DFT results

Sc3Hf4Zr4 intermetallic (P-1), neutral point defect V_Hf (next to 2 Hf, 5 Sc and 5 Zr), 44-atom supercell, referenced to the pure elements | HSE06 hybrid DFT (remark: doubtful: it includes the strain energy of another functional's geometry) | formation energy 2.0 eV
Y2Pt3PdGa4 intermetallic (C222), point defect Al_Ga (site 2 of 3), 1/12 substitution | DFT-LDA (remark: doubtful: it includes the strain energy of another functional's geometry) | substitution energy -0.5 eV
palladium bismuth oxide (Pd6BiO8) (Fm-3m), neutral point defect Bi_Pd, 30-atom supercell, referenced to the pure elements | BLYP (remark: doubtful: it includes the strain energy of another functional's geometry) | formation energy 0.0 eV
Au6CuIn2 intermetallic (P4_2/mnm), (001) facet, 8.0 Å slab | DFT (PBEsol) | density of states within about 0.2 eV of the Fermi level 0.405 states/eV per atom